DFT results

formula; symmetry; method; result
KCuCl2F; I4/mcm; r2SCAN+U; "magnitude of e²qQ/h at the Cu site 82.6 MHz; highest Cu NQR frequency 43.0 MHz; EFG tensor eigenvalue V_zz for Cl 13.2 ×10²¹ V/m²; Cl-site field-gradient asymmetry parameter 0.32; magnitude of e²qQ/h at the Cl site 26.2 MHz; highest Cl NQR frequency 13.3 MHz"
K4Pu3HfS8; R-3m; r2SCAN+rVV10; "site-resolved magnetic moment (Pu) 4.88 Bohr magnetons; site-resolved magnetic moment (Hf) 0.10 Bohr magnetons"